First-principles data

DFT (r2SCAN) predicts that Ag2NaInI4 (space group P2/m) (on the lattice of K2NaInI4) (remark: without LO-TO splitting) has a maximum zone-center phonon frequency (no LO-TO splitting) of 118 cm^-1.
DFT (PBEsol) gives Al₃Ga₂InSb₆ (space group No. 156) (remark: without LO-TO splitting) a maximum zone-center phonon frequency (no LO-TO splitting) of 317 cm^-1.
DFT (r2SCAN) predicts that Cu₄GeS₆Si (space group No. 8) (on the lattice of Cu4SiGeSe6) (remark: without LO-TO splitting) has a maximum zone-center phonon frequency (no LO-TO splitting) of 461 cm^-1.
MACE-MPA-0 (machine-learned potential) gives Cu₂Mg₃Se₅ (space group No. 166) (remark: without LO-TO splitting) a maximum zone-center phonon frequency (no LO-TO splitting) of 286 cm^-1.
DFT (PBEsol) gives NbNiO₆V (space group No. 1) (remark: without LO-TO splitting) a maximum zone-center phonon frequency (no LO-TO splitting) of 848 cm^-1.
DFT (PBEsol) gives InAl4SbAs4 (space group Imm2) (+1% biaxial strain in the (001) plane) (remark: without LO-TO splitting) a maximum zone-center phonon frequency (no LO-TO splitting) of 357 cm^-1.
SevenNet-l3i5 (machine-learned potential) gives AlO₄V (space group No. 12) (remark: without LO-TO splitting) a maximum zone-center phonon frequency (no LO-TO splitting) of 966 cm^-1.
CHGNet 0.3.0 (machine-learned potential) gives LiPSr (space group No. 187) (remark: without LO-TO splitting) a maximum zone-center phonon frequency (no LO-TO splitting) of 334 cm^-1.